DFT results

scheelite hafnium germanate was studied in PBE (remark: doubtful: it includes the strain energy of another functional's geometry), where its formation energy equals -2.65 eV/atom.
Within LDA, trigonal SrInAs in P3m1, No. 156 (remark: doubtful: it includes the strain energy of another functional's geometry) is found to have a formation energy of -0.73 eV/atom.
Within PBEsol, a neutral Sb vacancy in NbFeSb in F-43m (24-atom cell) is found to have a theoretical gap between filled and empty levels of 0.000 eV.
A two-dimensional crystal of monoclinic YLuCl$_{6}$ in C2, No. 5 (2 monolayers) was studied in HSE06@PBE, where its electron affinity equals 2.76 eV.